First-principles data

We ran r²SCAN ΔSCF on r²SCAN+rVV10 geometries on a surface Co atom (bonded to 7 Si, and to C of the adsorbate; 0.2 Å below the adsorbate-free surface's top heavy atom) beside intact adsorbed Mo(CO)6 on clean Si-Co-Si trilayer-terminated CoSi2(111) (θ = 0.91 nm⁻²) (remark: its lab check passed, but had no case like this; at best metastable, as a reacted form is lower) and found that its Co 2p3/2 chemical shift referenced to the substrate's own Co 2p3/2 line is 0.44 eV, its initial-state part of BE(Co 2p3/2) − BE(substrate Co 2p3/2) is 0.56 eV and its relaxation contribution to the Co 2p3/2 chemical shift with respect to the substrate peak is -0.12 eV.